DFT results

formula, space group, case, theory, remark, surface formation energy [J/m²]
Fe4GaMn, #156, (12-32) surface plane, r²SCAN, -, 2.09
ordered Mg0.2Cd0.8S, #82, (1 2 1) surface plane, r2SCAN+rVV10, may be polar, 0.82
Cd2RhTh, #63, (0 0 1) surface plane, r²SCAN, -, 1.20
Cs6HgO2, #162, (11-20) surface plane, r2SCAN+rVV10, perhaps lowered by a distortion, 0.15
As2GeS6, #146, (2-1-13) surface plane, r2SCAN+rVV10, may be polar, 0.25
HfRu6P4, P-6m2, (10-11) surface, r²SCAN, -, 2.17
alpha-potassium nitrate, -, (1 0 1) surface plane, r²SCAN, -, 0.16
Cu2Nd4O7, #12, (3 1 0) surface plane, r2SCAN+U, -, 0.94
Fe3Pt, #194, (10-10) surface plane, r²SCAN, -, 1.99
AgHg2InSe4, #8, (2 0 -1) surface plane, r2SCAN+rVV10, -, 0.31
S2SeZn3, #9, (0 1 0) surface plane, r²SCAN, -, 0.47
MgIrO4, P21/c, (11-1) surface, r²SCAN, -, 1.01